At the r²SCAN ΔSCF on r²SCAN+rVV10 geometries level, an F atom (in F4Mo; bonded to Mo; F-Mo 1.80 Å) of reacted MoF6 (split into F4Mo (on Hf and O) and 2 × F (on Hf)) on bare, unpassivated (001) surface of the monoclinic polymorph of HfO2 (adsorption density 0.95 nm⁻²) (remark: not checked against measurements; the surface is metastable, as it has a lower form; other products may be lower; less sure, as electrons probably drifted into a level that the hole pulls down) shows a F 1s binding energy shift relative to F bonded to Mo in gas-phase MoF6 of -1.38 eV and a final-state contribution to the F 1s core-level shift relative to F bonded to Mo in gas-phase MoF6 of -1.50 eV.